Simulation summary

sodium nickel cobalt oxide (NaNi₂CoO₆) in C2/m; r2SCAN+U+rVV10; computed bandgap 1.76 eV